Computed values

Within PBEsol+DMFT at 600 K with a fixed double counting, paramagnetic, Ti₂WMo₂Mn₆In in Immm (double counting: fixed, bands: pbesol, kelvin: 600) is found to have a band gap of the paramagnetic state from DMFT of 0.0 eV, a DMFT mass enhancement of 1.80, a Sommerfeld parameter γ per f.u. in dynamical mean-field theory (DMFT) of 53.4 mJ/(mol K²), a largest long-time local moment (z component, paramagnetic DMFT) of 0.74 μB and a largest single-axis instantaneous local moment from dynamical mean-field theory of 2.17 μB.
Within r2SCAN, BaMg2In2N4 in I41/a is found to have a net magnetization of 0.00 μB per atom.
Within r²SCAN+rVV10, Co₃P₄ in C2/m is found to have a volume of 12.0 Å³ per atom.
BiPa2S6 in C2/m was studied in r²SCAN+rVV10, where its formation energy from the elements equals -1.42 eV atom⁻¹.
Within r2SCAN, WN2 in P-6m2 is found to have a shear modulus G of 241 GPa and a Young's modulus of elasticity of 597 GPa.
ScCoPdIn in F4̄3m was studied in r2SCAN, where its shear modulus G equals 61 GPa and its Young's modulus of elasticity equals 157 GPa.
Within r2SCAN, TlPd₂TiO₅ in Cmmm is found to have a formation energy from the elements of -1.50 eV atom⁻¹.
Sn3Bi2 in C2/c was studied in r²SCAN+rVV10, where its formation energy from the elements equals 0.05 eV atom⁻¹.